Simulation summary

Calculations on a Zn atom (bonded to 4 O at 1.89 to 2.11 Å) (the 3rd highest in coupling of 3 such) in amorphous gallium zinc oxide with an atomic Ga:Zn ratio of 1:5 (defect-free, quenched sample 3) with r²SCAN with semicore states (remark: such values missed their lab check; a learned potential made the glass) yield a C_Q(⁶⁷Zn) of -29.4 MHz. Calculations on a Zn atom (bonded to 4 O at 1.90 to 2.10 Å) in amorphous indium zinc oxide with an atomic In:Zn ratio of 1:5 (defect-free, quenched sample 6) with LAK on r²SCAN geometries (remark: such values missed their lab check; a learned potential made the glass) yield a C_Q(⁶⁷Zn) of -24.6 MHz. With r2SCAN, we obtain for a Zn atom (bonded to 4 O; 3.79 Å from the defect) at an O vacancy (charge +2; the missing O was bonded to 1 In and 3 Zn; nearest metals Zn at 2.0 Å, Zn at 2.1 Å, Zn at 2.5 Å, In at 2.8 Å and In at 2.9 Å) in amorphous indium zinc oxide with an atomic In:Zn ratio of 1:2 (remark: such values missed their lab check; a learned potential made the glass; includes a lasting rearrangement of the glass) a C_Q(⁶⁷Zn) of -18.1 MHz and a quadrupolar asymmetry of 0.08. Calculations on a Zn atom (bonded to 4 O; 3.21 Å from the defect) at an O vacancy (charge +2; the missing O was bonded to 4 Zn; nearest metals Zn at 2.4 Å, Zn at 2.5 Å, Zn at 2.7 Å, Zn at 2.8 Å and Zn at 3.2 Å) in amorphous gallium zinc oxide with an atomic Ga:Zn ratio of 1:2 with LAK on r²SCAN geometries (remark: such values missed their lab check; a learned potential made the glass; the sign means little, as η is near 1) yield a C_Q(⁶⁷Zn) of 27.0 MHz.